DFT results

the reaction Ru(cymene)(tmm)* + O* → Ru(tmm)* + cyclo[C(CH(CH3)2)CH(O)CHC(CH3)CHCH]* on Ru(0001), cymene: p-cymene, tmm: trimethylenemethane by harmonic transition-state theory on RPBE//rev-vdW-DF2 (remark: the path may rise further; only an estimate, as no saddle converged) → log10 of the forward rate constant in s⁻¹ (200 °C, per site at unit coverages) -4.4, log10 of the forward rate constant in s⁻¹ (300 °C, per site at unit coverages) -1.1, log10 of the forward rate constant in s⁻¹ (400 °C, per site at unit coverages) 1.1, log10 of the backward rate constant in s⁻¹ (300 °C, per site at unit coverages) -6.7
the reaction cyclo[C(CHC)CCCHCHCH]* + O* → cyclo[C(CC)CCCHCHCH]* + OH* on Mo(321) by harmonic transition-state theory on optB88-vdW//rev-vdW-DF2 (remark: the same calculation in rev-vdW-DF2 missed its lab check on barriers) → log10 of the forward rate constant in s⁻¹ (200 °C, per site at unit coverages) -5.0, log10 of the forward rate constant in s⁻¹ (300 °C, per site at unit coverages) -1.8, log10 of the forward rate constant in s⁻¹ (400 °C, per site at unit coverages) 0.4, log10 of the backward rate constant in s⁻¹ (300 °C, per site at unit coverages) 3.0